r²SCAN with HSE06 band edges predicts that NiSb/GaSb(110) (remark: this method failed a lab check: a barrier's change between two contacts on one III–V crystal; this method failed a lab check: a barrier's change between two nitrides or other such compounds on Si or Ge) has a Schottky barrier Φ_n of 0.35 eV and a Schottky barrier Φ_p of 0.18 eV.

r²SCAN+rVV10 gives a rhombohedral MgCN2(01-12)/cubic MgTe2(100) stack a W_sep of 0.45 J/m^2, a shortest film–substrate distance of 2.23 Å and an interface dipole of -1.10 eV.

DFT-r2SCAN gives amorphous Al0.6Ge0.4O1.7 on GaN (remark: a learned potential made the glass) a ρ (insulator) of 3.265 g/cm³ and an electronic contribution to the insulator's dielectric constant of 2.612.

r²SCAN+rVV10 with HSE06 band edges gives a monoclinic CaTiSiO5(100)/hexagonal CdS(10-10) junction a valence band lineup (film measured from the substrate) of -2.21 eV and a conduction band lineup (film measured from the substrate) of 0.34 eV.

r²SCAN+rVV10 gives a trigonal Cs2PtC2(10-10)/orthorhombic LaScO3(100) stack a W_sep of 0.36 J/m^2, a shortest film–substrate distance of 2.86 Å and an interface dipole of -1.23 eV.

r²SCAN+rVV10 with HSE06 band edges gives a tetragonal CuAl2(211) contact to tetragonal La2Pd2O5(110) (remark: this method failed a lab check: a barrier's change between two metals on one substrate) a Schottky barrier Φ_n of 0.57 eV and a Schottky barrier Φ_p of 2.29 eV.

r²SCAN+rVV10 with HSE06 band edges predicts that a trigonal BaMg2As2(10-11)/orthorhombic BeSiN2(100) junction has a valence band lineup (film measured from the substrate) of 1.91 eV and a conduction band lineup (film measured from the substrate) of -3.02 eV.

r²SCAN+rVV10 with HSE06 band edges predicts that an orthorhombic BaB2Se6(001)/cubic Cs2TeCl6(100) junction has a valence band lineup (film measured from the substrate) of 0.29 eV and a conduction band lineup (film measured from the substrate) of -0.31 eV.

DFT-r2SCAN predicts that a-SiO2/largely crystalline HfO2 with a layer of (Al,La)O_x, Al:La = 75:25 (remark: a learned potential made the glass) has a threshold voltage shift of -0.220 V, an additional thickness of 2.206 Å and an E_form per cation w.r.t. crystalline oxide of 0.110 eV.

HSE06 + SOC gives the Al0.875Ga0.125Sb/In0.1875Al0.0625Ga0.75Sb interface grown on Al0.1875Ga0.8125Sb(110) a conduction band lineup (second layer measured from the first layer) of -0.459 eV, a valence band lineup (first layer measured from the second layer) of -0.416 eV, a calculated E_g(first layer) of 1.401 eV and a calculated E_g(second layer) of 0.526 eV.

r²SCAN with hybrid band edges gives a film of amorphous Zr0.6Mg0.4O1.6 on GaN (remark: a learned potential made the glass) a valence band lineup (semiconductor measured from the insulator) of 1.246 eV.

r²SCAN with HSE06 band edges gives Ti3Pt5 on ZnO(0001) (remark: this method failed its lab check) a Schottky barrier Φ_n of -0.66 eV and a Schottky barrier Φ_p of 3.15 eV.

r²SCAN+rVV10 with HSE06 band edges gives Sr(001) on La2SiO5(−101) (X1 oxyorthosilicate structure) a Schottky barrier Φ_n of 1.35 eV.

r²SCAN+rVV10 predicts that a HfO2(011) (Pbca)/monoclinic Lu2WO6(100) stack has a W_sep of 2.01 J/m^2, a shortest film–substrate distance of 1.97 Å and an interface dipole of 0.61 eV.

HSE06 + SOC gives ZnTe/MgS0.4375Te0.5625 on GaSb(001) a conduction band lineup (second layer measured from the first layer) of -0.014 eV, a valence band lineup (first layer measured from the second layer) of 0.949 eV, a calculated E_g(first layer) of 1.959 eV and a calculated E_g(second layer) of 2.893 eV.

DFT-r2SCAN predicts that CaSi2/6H-SiC(0001) has an areal energy density of the interface of 1.46 J/m^2.

r²SCAN with HSE06 band edges predicts that TiAl3/CdTe(110) (remark: this method failed its lab check) has a Schottky barrier Φ_n of -0.29 eV and a Schottky barrier Φ_p of 1.54 eV.

DFT-r2SCAN gives Ge(001)/NiGe(010) heterointerface with Ga atoms occupying Ge sites (0.78·10¹⁴ at./cm²) (remark: the Fermi level reaches a band edge; an idealized interface; this method failed its lab check) an n-SBH shift relative to the undoped interface of 0.00 eV.

DFT-r2SCAN predicts that Er on GaP(001) has an areal energy density of the interface of -3.62 J/m^2.

a dielectric-dependent hybrid + SOC gives the β-Al0.5In0.25Ga1.25O3/β-Al0.75In0.25GaO3 interface grown on β-Ga2O3(001) (remark: this method failed a lab check: barrier for holes) a valence band lineup (first layer measured from the second layer) of 0.114 eV.

r²SCAN+rVV10 predicts that a hexagonal Ru(10-11)/cubic ZnS(110) stack has a shortest film–substrate distance of 2.25 Å and an interface dipole of 0.74 eV.

r²SCAN with HSE06 band edges gives Mo2B/AlGaSb2(110) (remark: this method failed its lab check) a Schottky barrier Φ_n of 0.32 eV and a Schottky barrier Φ_p of 0.53 eV.

r²SCAN+rVV10 gives Fd-3m Si(100) on P-31m CaSb2O6(10-12) a W_sep of 2.16 J/m^2, a shortest film–substrate distance of 1.68 Å and an interface dipole of 0.73 eV.

r²SCAN with HSE06 band edges gives V5Si3/Si(110), with segregated Cl (remark: this method failed its lab check) a Schottky barrier Φ_n of 0.43 eV and a Schottky barrier Φ_p of 0.69 eV.

r²SCAN+rVV10 predicts that Cmcm SrSn(111) on Pnma Sr2Ge(001) has a shortest film–substrate distance of 2.82 Å and an interface dipole of 1.16 eV.

r²SCAN with hybrid band edges gives a film of amorphous Ta0.9Hf0.1O2.45 on Si3Ge (remark: a learned potential made the glass; this method failed its lab check) a conduction band lineup (insulator measured from the semiconductor) of 0.896 eV and a valence band lineup (semiconductor measured from the insulator) of 3.814 eV.

r²SCAN+rVV10 predicts that Fm-3m VN(100) on I-42d CuPN2(101) has a shortest film–substrate distance of 1.85 Å and an interface dipole of -1.44 eV.

r²SCAN+rVV10 gives Cmcm TiSi2(010) on Pcca BiGaO3(100) (remark: this method failed a lab check: work of separation) a W_sep of 2.12 J/m^2.

dielectric-dependent PBE0 predicts that amorphous Si0.8Ti0.2O2 on monolayer MoSe2 (remark: a learned potential made the glass; this method failed its lab check) has a calculated E_g,ins of 7.757 eV.

r²SCAN+rVV10 with HSE06 band edges predicts that Ni(111) on Ta3N5(110) (pseudobrookite structure) has a Schottky barrier Φ_n of 0.42 eV.

DFT-r2SCAN predicts that Zr5Si3/Si(100), with segregated Ba has an areal energy density of the interface of 0.78 J/m^2.

r²SCAN+rVV10 gives the interface between TiAl(101) and WSi2(110) (remark: this method failed its lab check) a W_sep of 3.77 J/m^2 and a W_ad (capped at 2γ_metal) of 3.77 J/m^2.